DFT results

HSE06 on r2SCAN geometries run on a-In–Ga–Zn–O with cation ratio In:Ga:Zn = 1:1:2, O atom (bonded to 1 In, 1 Ga and 2 Zn at 1.86 to 2.24 Å), non-defective cell, melt-quench realization 5 (remark: such values missed their lab check; a learned potential made the glass) finished: ¹⁷O quadrupole coupling C_Q (eQV_zz/h) = 3.61 MHz
HSE run on diamond cubic elemental silicon, Tc interstitial, energetically preferred configuration in each charge state finished: (+/0) level relative to the valence band maximum = 0.62 eV, pressure derivative of the (+1/0) level position above the valence-band maximum = -6 meV/GPa, d[EC − ε(+1/0)]/dP = -12 meV/GPa
r2SCAN on r2SCAN+rVV10 geometries run on clean NiAl(110) slab, C atom (bonded to O and Mo; one of 4 alike) of intact adsorbed Mo(CO)6, surface coverage 1.08 nm⁻² (remark: at best metastable, as a reacted form is lower) finished: Q_Bader of C (ground state) = 0.84 e, final-state Bader charge of C, including the core-hole charge = 0.20 e, ΔN_Bader of the adsorbate (core-hole state minus ground state, overestimates charge transfer) = 0.99, difference between the highest and lowest initial-state C 1s shifts of like atoms = 0.13 eV
RPBE on rescaled rev-vdW-DF2 geometries run on outward diffusion of O at the Al/Sc-terminated Al3Sc(111) surface, the most weakly bound atom of an adsorbed layer of 10.3 O atoms/nm² (9 per cell), with the others left on the surface, from its most stable site up to 2.15 Å deep to that on the surface (remark: not checked against measurements; the layer reconstructs the surface, and other reconstructions may be lower) finished: overall electronic energy barrier (w/o ZPVE) = 1.77 eV